First-principles data

- Bi4MgO8 [P-1]: HSE06 with spin-orbit coupling E_g,dir − E_g (HSE06+SOC) 0.14 eV, spin–orbit lowering of the HSE06 gap E_g 0.03 eV
- Ba6Si2O [P21/c]: HSE06 with spin-orbit coupling E_g,dir − E_g (HSE06+SOC) 0.00 eV, spin–orbit lowering of the HSE06 gap E_g 0.00 eV
- Ag2CdGeSe4 [I-4]: HSE06 with spin-orbit coupling E_g,dir − E_g (HSE06+SOC) 0.00 eV, spin–orbit lowering of the HSE06 gap E_g 0.08 eV
- Cd3ZnTe4 [P3m1]: HSE06 with spin-orbit coupling E_g,dir − E_g (HSE06+SOC) 0.00 eV, spin–orbit lowering of the HSE06 gap E_g 0.31 eV
- InAlO3 [Pnma]: HSE06 with spin-orbit coupling E_g,dir − E_g (HSE06+SOC) 0.02 eV, spin–orbit lowering of the HSE06 gap E_g 0.00 eV
- Sr2CdAs2 [Cmc21]: HSE06 with spin-orbit coupling E_g,dir − E_g (HSE06+SOC) 0.00 eV, spin–orbit lowering of the HSE06 gap E_g 0.06 eV
- NaPb2BiSe2S2 [R-3m]: HSE06 with spin-orbit coupling E_g,dir − E_g (HSE06+SOC) 0.00 eV, spin–orbit lowering of the HSE06 gap E_g 0.57 eV
- TiTaN3 [R3c]: HSE06 with spin-orbit coupling E_g,dir − E_g (HSE06+SOC) 0.08 eV, spin–orbit lowering of the HSE06 gap E_g 0.02 eV
- orthorhombic LaInO3: HSE06 with spin-orbit coupling E_g,dir − E_g (HSE06+SOC) 0.13 eV, spin–orbit lowering of the HSE06 gap E_g 0.00 eV
- InSbSe [P3m1]: HSE06 with spin-orbit coupling E_g,dir − E_g (HSE06+SOC) 0.00 eV, spin–orbit lowering of the HSE06 gap E_g 0.11 eV
- InAlAs2 [R3m]: HSE06 with spin-orbit coupling E_g,dir − E_g (HSE06+SOC) 0.00 eV, spin–orbit lowering of the HSE06 gap E_g 0.13 eV
- anti-Ruddlesden-Popper Sr4Sb2O: HSE06 with spin-orbit coupling E_g,dir − E_g (HSE06+SOC) 0.14 eV, spin–orbit lowering of the HSE06 gap E_g 0.19 eV
- BeTe [F-43m]: HSE06 with spin-orbit coupling E_g,dir − E_g (HSE06+SOC) 1.76 eV, spin–orbit lowering of the HSE06 gap E_g 0.31 eV
- Cu2ZnGeTe2S2 [P1]: HSE06 with spin-orbit coupling E_g,dir − E_g (HSE06+SOC) 0.10 eV, spin–orbit lowering of the HSE06 gap E_g 0.08 eV
- MgSn2O3 [Pnma]: HSE06 with spin-orbit coupling E_g,dir − E_g (HSE06+SOC) 0.41 eV, spin–orbit lowering of the HSE06 gap E_g 0.02 eV
- SrPb2S3 [Immm]: HSE06 with spin-orbit coupling E_g,dir − E_g (HSE06+SOC) 0.00 eV, spin–orbit lowering of the HSE06 gap E_g 0.62 eV
- BaAg2SiTe4 [I222]: HSE06 with spin-orbit coupling E_g,dir − E_g (HSE06+SOC) 0.00 eV, spin–orbit lowering of the HSE06 gap E_g -0.03 eV
- CuIn2PS2 [I-4m2]: HSE06 with spin-orbit coupling E_g,dir − E_g (HSE06+SOC) 0.00 eV, spin–orbit lowering of the HSE06 gap E_g 0.00 eV
- LuHf2Pt3Sn2Bi [C2221]: HSE06 with spin-orbit coupling E_g,dir − E_g (HSE06+SOC) 0.04 eV, spin–orbit lowering of the HSE06 gap E_g 0.12 eV
- BeHgSi2As4 [I-4]: HSE06 with spin-orbit coupling E_g,dir − E_g (HSE06+SOC) 0.17 eV, spin–orbit lowering of the HSE06 gap E_g 0.13 eV
- CuBe2GaTe4 [I-4]: HSE06 with spin-orbit coupling E_g,dir − E_g (HSE06+SOC) 0.25 eV, spin–orbit lowering of the HSE06 gap E_g 0.27 eV
- Na2MgSbBr [P4/nmm]: HSE06 with spin-orbit coupling E_g,dir − E_g (HSE06+SOC) 0.02 eV, spin–orbit lowering of the HSE06 gap E_g 0.17 eV